Calculated properties

MACE-MPA-0 (machine-learned potential) run on Ca3IrO6 [R-3] finished: bulk modulus = 94 GPa